Formula & Symmetry & Theory & Result \\
\hline
Ga$_2$LaNiRh & P4/nmm, #129 & DFT (r2SCAN) & states at the Fermi level per eV per atom of its element (La 5d) 0.69; states at the Fermi level per eV per atom of its element (La 4f) 0.087; states at the Fermi level per eV per atom of its element (Ni 3d) 0.62; states at the Fermi level per eV per atom of its element (Rh 4d) 0.53; states at the Fermi level per eV per atom of its element (Ga 4s) 0.060; states at the Fermi level per eV per atom of its element (Ga 4p) 0.49 \\
Ag$_5$InY$_6$ & Cmmm, #65 & DFT (r2SCAN) & states at the Fermi level per eV per atom of its element (Y 4d) 0.72; states at the Fermi level per eV per atom of its element (Ag 4d) 0.049; states at the Fermi level per eV per atom of its element (In 5s) 0.018; states at the Fermi level per eV per atom of its element (In 5p) 0.53 \\
In$_3$N$_2$Y$_7$ & Cmmm, #65 & DFT (r2SCAN) & states at the Fermi level per eV per atom of its element (Y 4d) 0.57; states at the Fermi level per eV per atom of its element (In 5s) 0.012; states at the Fermi level per eV per atom of its element (In 5p) 0.16; states at the Fermi level per eV per atom of its element (N 2p) 0.024 \\
FeS$_8$Zr$_4$ & C2/m, #12 & DFT (r2SCAN) & states at the Fermi level per eV per atom of its element (Fe 3d) 0.70; states at the Fermi level per eV per atom of its element (Zr 4d) 0.69; states at the Fermi level per eV per atom of its element (S 3p) 0.089 \\
Fe$_{17}$N$_3$Nd$_2$ & R-3m, #166 & DFT (r2SCAN) & states at the Fermi level per eV per atom of its element (Nd 5d) 0.25; states at the Fermi level per eV per atom of its element (Fe 3d) 0.31; states at the Fermi level per eV per atom of its element (N 2p) 0.23 \\
Zr5Cd3 & P4/mmm & DFT (r2SCAN) & states at the Fermi level per eV per atom of its element (Zr 4d) 1.06; states at the Fermi level per eV per atom of its element (Cd 4d) 0.011 \\
Cu$_3$LuPt$_2$ & R3m, #160 & DFT (r2SCAN) & states at the Fermi level per eV per atom of its element (Lu 5d) 0.36; states at the Fermi level per eV per atom of its element (Lu 4f) 0.002; states at the Fermi level per eV per atom of its element (Pt 5d) 0.20; states at the Fermi level per eV per atom of its element (Cu 3d) 0.083 \\
CoGa$_2$Sc$_8$ & C2/m, #12 & DFT (r2SCAN) & states at the Fermi level per eV per atom of its element (Sc 3d) 0.89; states at the Fermi level per eV per atom of its element (Co 3d) 0.29; states at the Fermi level per eV per atom of its element (Ga 4s) 0.010; states at the Fermi level per eV per atom of its element (Ga 4p) 0.19 \\
MnRh$_2$Zr$_3$ & Cmmm, #65 & DFT (r2SCAN) & states at the Fermi level per eV per atom of its element (Zr 4d) 0.82; states at the Fermi level per eV per atom of its element (Mn 3d) 0.81; states at the Fermi level per eV per atom of its element (Rh 4d) 0.53 \\
Ca2Co2Sn2C & C2/m & DFT (r2SCAN) & states at the Fermi level per eV per atom of its element (Ca 3d) 0.23; states at the Fermi level per eV per atom of its element (Co 3d) 0.55; states at the Fermi level per eV per atom of its element (Sn 5s) 0.023; states at the Fermi level per eV per atom of its element (Sn 5p) 0.31; states at the Fermi level per eV per atom of its element (C 2p) 0.18 \\
Zn5Ga & P4/mmm & DFT (r2SCAN) & states at the Fermi level per eV per atom of its element (Zn 3d) 0.007; states at the Fermi level per eV per atom of its element (Ga 4s) 0.10; states at the Fermi level per eV per atom of its element (Ga 4p) 0.24 \\
ScZrCu2Sn2 & P3m1 & DFT (r2SCAN) & states at the Fermi level per eV per atom of its element (Sc 3d) 0.74; states at the Fermi level per eV per atom of its element (Zr 4d) 1.12; states at the Fermi level per eV per atom of its element (Cu 3d) 0.10; states at the Fermi level per eV per atom of its element (Sn 5s) 0.009; states at the Fermi level per eV per atom of its element (Sn 5p) 0.16 \\
In$_2$SrZn$_2$ & I4/mmm, #139 & DFT (r2SCAN) & states at the Fermi level per eV per atom of its element (Sr 4d) 0.48; states at the Fermi level per eV per atom of its element (Zn 3d) 0.008; states at the Fermi level per eV per atom of its element (In 5s) 0.058; states at the Fermi level per eV per atom of its element (In 5p) 0.40 \\
MgRh$_4$Sc$_5$ & P4/mmm, #123 & DFT (r2SCAN) & states at the Fermi level per eV per atom of its element (Sc 3d) 0.37; states at the Fermi level per eV per atom of its element (Rh 4d) 0.30 \\
Nb$_6$RuZn & I4/mmm, #139 & DFT (r2SCAN) & states at the Fermi level per eV per atom of its element (Nb 4d) 0.76; states at the Fermi level per eV per atom of its element (Ru 4d) 0.40; states at the Fermi level per eV per atom of its element (Zn 3d) 0.027 \\
Au$_3$Ba$_3$Ca$_2$ & Cmcm, #63 & DFT (r2SCAN) & states at the Fermi level per eV per atom of its element (Ba 5d) 1.13; states at the Fermi level per eV per atom of its element (Ca 3d) 0.48; states at the Fermi level per eV per atom of its element (Au 5d) 0.045 \\
Au$_5$Ca$_6$Ga & Immm, #71 & DFT (r2SCAN) & states at the Fermi level per eV per atom of its element (Ca 3d) 0.50; states at the Fermi level per eV per atom of its element (Au 5d) 0.051; states at the Fermi level per eV per atom of its element (Ga 4s) 0.043; states at the Fermi level per eV per atom of its element (Ga 4p) 0.82 \\
AgAu4Bi & P6/mmm & DFT (r2SCAN) & states at the Fermi level per eV per atom of its element (Ag 4d) 0.046; states at the Fermi level per eV per atom of its element (Au 5d) 0.078; states at the Fermi level per eV per atom of its element (Bi 6s) 0.036; states at the Fermi level per eV per atom of its element (Bi 6p) 0.53 \\
Ru$_4$TaTi$_3$ & I4/mmm, #139 & DFT (r2SCAN) & states at the Fermi level per eV per atom of its element (Ti 3d) 0.39; states at the Fermi level per eV per atom of its element (Ta 5d) 0.32; states at the Fermi level per eV per atom of its element (Ru 4d) 0.16 \\
Ga$_2$RhZr$_6$ & P-62m, #189 & DFT (r2SCAN) & states at the Fermi level per eV per atom of its element (Zr 4d) 1.25; states at the Fermi level per eV per atom of its element (Rh 4d) 0.37; states at the Fermi level per eV per atom of its element (Ga 4s) 0.021; states at the Fermi level per eV per atom of its element (Ga 4p) 0.34 \\
MnPd$_2$Te$_3$ & C2/m, #12 & DFT (r2SCAN) & states at the Fermi level per eV per atom of its element (Mn 3d) 0.34; states at the Fermi level per eV per atom of its element (Pd 4d) 0.48; states at the Fermi level per eV per atom of its element (Te 5s) 0.017; states at the Fermi level per eV per atom of its element (Te 5p) 0.64 \\
MoW$_3$ & P4/mmm, #123 & DFT (r2SCAN) & states at the Fermi level per eV per atom of its element (W 5d) 0.37; states at the Fermi level per eV per atom of its element (Mo 4d) 0.53 \\
Mg2Au2Al3 & C2/m & DFT (r2SCAN) & states at the Fermi level per eV per atom of its element (Au 5d) 0.075; states at the Fermi level per eV per atom of its element (Al 3p) 0.36 \\
Ag3Sn & Pm-3m & DFT (r2SCAN) & states at the Fermi level per eV per atom of its element (Ag 4d) 0.052; states at the Fermi level per eV per atom of its element (Sn 5s) 0.086; states at the Fermi level per eV per atom of its element (Sn 5p) 0.60 \\